Computed values

Task: estimate the RPBE result for interstitial N (N_{i}) in hexagonal Co in P63/mmc (FM order, global-minimum site, CN(N–Co) = 6).
Answer: Bader charge of N -1.13 e, Bader volume of N 7.3 Å³, magnetic moment of N 0.02 μB and change in total magnetic moment from the perfect crystal -2.0 μB

Task: estimate the r2SCAN on r2SCAN+rVV10 geometries result for an N atom (bonded to H and 2 C) of gaseous dimethylamine (HNMe2) (gas phase, single molecule).
Answer: Bader charge of N (ground state) -1.16 e and Bader charge of N (with the core hole, counting its charge) -1.15 e